r2SCAN+rVV10 predicts that AcSbTe (space group P4/nmm) has a formation energy per atom of -1.49 eV/atom.
r2SCAN gives the (311) surface plane of ScCuGe (space group F-43m, no. 216) a γ<sub>surf</sub> of 1.77 J/m2.
HSE06 gives Sm<sub>2</sub>GeO<sub>5</sub> (space group P2<sub>1</sub>/c, no. 14) (remark: 4f levels left out) a calculated lowest direct bandgap of 5.66 eV.
r2SCAN predicts that ordered Ga<sub>0.25</sub>Al<sub>0.75</sub>N (space group P-43m, no. 215) (temperature: 300) has a lattice thermal conductivity along the most conductive direction at room temperature (BTE, r2SCAN) of 123.26 W/m·K, a mean κ<sub>lat</sub> at room temperature with no phonon–isotope scattering (r2SCAN phonon BTE) of 129.08 W/m·K, a proportion of heat-carrying phonon scattering due to four-phonon interactions in an r2SCAN BTE calculation at room temperature of 1.6 %, a Λ at κ<sub>cum</sub>/κ<sub>L</sub> = 0.5 (r2SCAN phonon BTE, 300 K) of 244.8 nm, a phononic thermal conductivity κ<sub>ph</sub> parallel to the crystallographic a axis at room temperature from the BTE at the r2SCAN level of 123.26 W/m·K and a BTE-calculated b-direction phonon thermal conductivity κ<sub>ph</sub> at room temperature in r2SCAN of 123.26 W/m·K.